AlScLa₂O₆ [#87]
functional: BLYP
remark: doubtful: it includes the strain energy of another functional's geometry
formation energy: -3.6 eV/atom

HgMg₂Te₃ [#119]
functional: PET-OMat-S (machine-learned potential)
bulk modulus: 34 GPa

Ru3Pt [Imm2], +2.25% biaxial strain in the (001) plane
functional: DFT-PBEsol
density of states within about 0.2 eV of the Fermi level: 1.146 states/eV per atom
mean Fermi velocity: 3.788 10⁵ m/s
energy relative to the unstrained cell: 26.38 meV/atom
mean in-plane stress, positive in tension: 13.06 GPa

4H-GeC, P63mc starting geometry (form 2)
functional: DFT-r2SCAN
bulk modulus: 190 GPa

La2YTiO6 [P3m1]
functional: DFT-PBE
remark: doubtful: it includes the strain energy of another functional's geometry
formation energy: -3.2 eV/atom

TiTaRu2 [P4/mmm]
functional: DFT-PBEsol
lowest optical phonon at the zone centre (negative if imaginary): 130.7 cm⁻¹

K₂ClF [#123]
functional: DFT (LDA)
hole mass (harmonic mean over directions): 1.925 m_e
shear modulus (Hill average): 14.29 GPa
Young's modulus (Hill average): 36.61 GPa
elastic constant C11: 46.42 GPa
elastic constant C12: 27.89 GPa

ordered W₀.₅Mo₀.₅Si₂ [#3], -1.5% (001) biaxial strain
functional: DFT-PBEsol
lattice constant a: 4.503 Å
lattice constant b: 7.804 Å
lattice constant c: 6.648 Å
density: 8.361 g/cm³
mean distance to the nearest neighbour: 2.562 Å
shortest distance from Si to its first shell of neighbours: 2.553 Å

AgNaO [#139], under uniaxial strain of +2% in the [001] direction
functional: DFT-PBE
lowest optical phonon at the zone centre (negative if imaginary): 54.35 cm⁻¹
mean electronic relative permittivity: 4.419
long-wavelength refractive index (mean over directions): 2.102

SnGeO₃ [#12], +1.5% (001) biaxial strain
functional: rev-vdW-DF2
theoretical smallest direct gap: 1.259 eV

ZnN₂H₄Te [#4]
functional: DFT (LDA)
remark: doubtful: it includes the strain energy of another functional's geometry
formation energy: -0.4 eV/atom

Au₂BaPAs [#107]
functional: DFT-r2SCAN
remark: doubtful: it includes the strain energy of another functional's geometry
formation energy: -0.5 eV/atom

TlWRb₂F₆ [#225]
functional: MACE-MPA-0 (machine-learned potential)
volume: 22 Å³/atom

Ti₂ZrBa₃Se₉ [#99], -2.4% (100) biaxial strain
functional: DFT-PBE
density of states within about 0.4 eV of the Fermi level: 0.252 states/eV per atom

TiP-type ZrAs [#194]
functional: DFT-PBE
density of states within about 0.2 eV of the Fermi level: 0.310 states/eV per atom

NbTiO₄ [#113]
functional: DFT-r2SCAN
largest spin moment on one atom: 0.403 μB